Computed values

Crystal  System  Theory  Remark  Result
breakdown of OC(O)CHCO already adsorbed on rhodium (100) into CHC(O)O* and CO*  -  rev-vdW-DF2  this method missed its lab check  forward activation barrier from the adsorbed reactant 0.88 eV
Ge(111) with a single hydrogen atom chemisorbed on each first-layer germanium atom  etch step (*Ge)GeHF2 + H2O(g) → *GeH + GeHF2(OH)(g) (H2O breaking the last Ge-Ge back bond), 1.25 nm² surface cell  rev-vdW-DF2//r2SCAN+rVV10  r2SCAN+rVV10 missed its lab check on barriers  ΔE‡ relative to the adsorbed reactants 1.72 eV; transition-state energy minus the sum of the isolated reactant energies 1.46 eV; reverse barrier height measured from the adsorbed product state 1.29 eV; maximum energy increase from any state to any later state along the reaction path, counting desorption 1.72 eV
pristine Mo(110)  N atom (in C3H11AlN; bonded to 3 C and Al) of reacted AlH3(NMe3) (split into C3H11AlN (on Mo) and H (on Mo)), areal coverage of 0.89 per square nanometer  RPBE ΔSCF on r2SCAN+rVV10 geometries  its lab check passed, but had no case like this; other products may be lower; the hole is probably overscreened in this small cell  BE(N 1s) relative to the Fermi edge with single-line experimental calibration 402.11 eV
Sc/V co-substituted Pca2₁ HfO2 (Sc on 6.25% of cation sites, V on 6.25% of cation sites)  no applied stress, one quasirandom Hf28Sc2V2O64 supercell, lowest-energy route found for polarity inversion of 32 f.u., path unconstrained  DFT-LDA  not checked against measurements  polarization switching barrier 35.4 meV per formula unit